r2SCAN+U run on iron vanadium oxide Fe2VO5 (P-1, #2) finished: volume per atom = 12.3 A^3/atom
r2SCAN run on intermetallic MgRu5 (C2/m, #12) finished: volume per atom = 14.7 A^3/atom
r2SCAN+rVV10 run on Cs2AgBi (Cmcm) finished: theoretical E_gap = 1.24 eV
r2SCAN run on Y3Rh2Sb3 (Cmcm) finished: volume per atom = 22.9 A^3/atom
HSE06 run on Li2FeP4O12 (Pnna, #52) finished: E_form = -2.29 eV atom⁻¹
r2SCAN run on Sn3Ge (Pmma) finished: net magnetic moment μ = 0.00 μB per atom
r2SCAN run on intermetallic Mn2BeAl (F-43m, #216) finished: rigidity modulus = 49 GPa, elastic modulus (E) = 126 GPa
DD-RSH-CAM run on KClO3 (P-43m, #215) finished: theoretical DD-RSH-CAM minimum direct gap minus fundamental gap = 0.00 eV